- copper zinc germanium selenide (Cu₂ZnGeSe₄) (I-4): r²SCAN static dielectric constant 14.1
- SnB₄S₇ (Pmn2₁): r²SCAN (remark: signs depend on the cell's orientation) ions' part of the Pockels coefficient (r33) 2.77 pm/V, ions' part of the Pockels coefficient (r13) 0.18 pm/V, ions' part of the Pockels coefficient (r23) -0.09 pm/V, ions' part of the Pockels coefficient (r51) 0.68 pm/V, ions' part of the Pockels coefficient (r42) 0.71 pm/V
- CrSbS₄ (C2/m), at 600 kelvin: r²SCAN+rVV10 lattice thermal conductivity 8.7 W/(m K), isotopically pure lattice thermal conductivity 8.8 W/(m K), lattice thermal conductivity in 100 nm grains 5.6 W/(m K), lattice thermal diffusivity 4.6 mm²/s, isochoric heat capacity 1.91 MJ/(m³ K), heat capacity weighted anharmonic linewidth percent of frequency 1.7
- Sr2ZnPN (P21/m), at 600 K: r²SCAN lattice thermal conductivity within one 100 nm grain (a) 1.4 W/(m K), lattice thermal conductivity within one 100 nm grain (b) 2.4 W/(m K), lattice thermal conductivity within one 100 nm grain (c) 1.3 W/(m K)
- kermesite (Sb2OS2) (P-1), holes: r²SCAN + SOC highest power factor over relaxation time (300 K) 6.0 ×10¹⁰ W/(m K² s), highest power factor over relaxation time (600 K) 10 ×10¹⁰ W/(m K² s), highest power factor over relaxation time (900 K) 13 ×10¹⁰ W/(m K² s)
- Ge(PO₄)F (Pnma): r²SCAN theoretical least direct gap 4.23 eV
- Ca3Ni3PdO8 (R-3m), at 300 K: r²SCAN+U lattice thermal conductivity (a) 9.2 W/(m K), lattice thermal conductivity (b) 9.2 W/(m K), lattice thermal conductivity (c) 10 W/(m K)
- MgHgTe₂ (Pmn2₁): HSE06 + SOC undoped Seebeck coefficient (a, 600 K) -420 μV/K, undoped Seebeck coefficient (a, 900 K) -287 μV/K, undoped Seebeck coefficient (b, 600 K) -860 μV/K, undoped Seebeck coefficient (b, 900 K) -558 μV/K, undoped Seebeck coefficient (c, 600 K) -667 μV/K, undoped Seebeck coefficient (c, 900 K) -421 μV/K
- BaAl(BO3)F2 (P-62c): r²SCAN elastic constant (C11) 165 GPa, elastic constant (C12) 78.9 GPa, elastic constant (C13) 41.3 GPa, elastic constant (C33) 97.7 GPa, elastic constant (C44) 42.5 GPa
- Cs₂TcF₆ (P-3m1), at 300 kelvin: r²SCAN lattice thermal conductivity within one 100 nm grain (a) 1.0 W/(m K), lattice thermal conductivity within one 100 nm grain (b) 1.0 W/(m K), lattice thermal conductivity within one 100 nm grain (c) 0.74 W/(m K)
- Ca₂Ag₃TaO₆ (C2/m), at 300 kelvin: r²SCAN frequency below which heat is carried in 100 nm grains (50%) 103 cm-1, frequency below which heat is carried in 100 nm grains (90%) 230 cm-1
- BaMg₂O₃ (Immm), electron carriers: r²SCAN + SOC Seebeck coefficient at 900 K (doping 1e+18 per cm³) -585 μV/K, Seebeck coefficient at 900 K (doping 1e+19 per cm³) -388 μV/K, Seebeck coefficient at 900 K (doping 1e+20 per cm³) -204 μV/K, Seebeck coefficient at 900 K (doping 1e+21 per cm³) -78 μV/K